DFT results

## amorphous InGaZnO₄ (a-InGaZnO₄), O atom (bonded to 1 Ga and 3 Zn; 3.24 Å from the defect) at an O vacancy holding two H (charge +2; as one H on metal and a hydroxyl; the missing O was bonded to 3 In and 1 Zn; nearest metals In at 2.0 Å, In at 2.3 Å, In at 2.4 Å, Zn at 2.4 Å and Zn at 3.0 Å)
r²SCAN results
remark: such values missed their lab check; a learned potential made the glass
quadrupole coupling C_Q of ¹⁷O: -2.35 MHz
field-gradient asymmetry η: 0.62